Q: What does HISS give for the (110) face of PdNiSb (space group F-43m) (4.1 Å thick layer) (remark: doubtful: it includes the strain energy of another functional's geometry)?
A: The surface energy γ is 1.15 J/m².